Compound  System  Theory  Remark  Result
dissociation of adsorbed SiCl3N(CH3)2 into adsorbed N(CH3)2 and SiCl3 on Si-terminated ZrSi2(021) (lattice parameters c < a < b)  -  RPBE//rev-vdW-DF2  a lower path, on which other bonds change too, may exist; only an estimate, as no saddle converged; the reactant is unbound in this method, so this means little  energy barrier for the surface reaction from the adsorbed initial state 1.81 eV
(0001) surface of β-Si3N4 bearing 6.0 NH2 and 6.0 NH per square nanometer  band of the antisymmetric Si-N stretch of NH bonded to two Si (one mode per cell) at the reacting site after the step N-H* + MoF6 → N-MoF5* + HF, 1.5 nm² cell  r²SCAN+rVV10  other bonds also changed, which the equation doesn't show; the product may have lower forms; less sure, as it couples to atoms that were held  portion of the band attributable to the stated motion 78 %